amorphous InGaZnO4 with 6.9 OH per nm², Zr atom (in C6H17N2OZr; bonded to 2 N and O, and to 2 O of the surface) of the adsorbed product of the step O-Zr(NEtMe)3* + H2O → O-Zr(NEtMe)2(OH)* + HNEtMe (earlier: Zr(NEtMe)4 binds at O-H and loses NEtMe as HNEtMe), coverage 0.86 per nm² | r2SCAN on r2SCAN+rVV10 geometries (remark: one small patch, and a learned potential made the glass; the surface is metastable, as it has a lower form; the product may have lower forms) | Bader charge on Zr in the ground state 2.51 e | final-state partial charge on Zr from Bader analysis, including the charge of the core hole 2.50 e | increase in the adsorbate's Bader electron population with the core hole (an overestimate of the charge transfer) 0.48